Calculated properties

Mn3 Pt7 in No. 12, ferromagnetic order; BEEF-vdW; net spin moment: 1.28 μB/atom